First-principles data

Q: What does r²SCAN give for the Σ25 (430)[001] symmetric tilt grain boundary in fcc Al?
A: The minimum Al-Al distance is 2.53 angstrom.